r²SCAN run on Be8Ni14Mn3Si3 in P4/mmm finished: shear modulus = 93 GPa, Young's modulus = 240 GPa
r²SCAN run on Re2Si3 in I4/mmm finished: shear modulus = 68.2 GPa, Young's modulus = 189 GPa
r²SCAN+rVV10 run on ordered Ba0.2Ca0.8Te in I4/mmm finished: shear modulus = 24 GPa, Young's modulus = 60 GPa
r²SCAN run on Ca2FeGaO5 in Ima2 finished: shear modulus = 65 GPa, Young's modulus = 169 GPa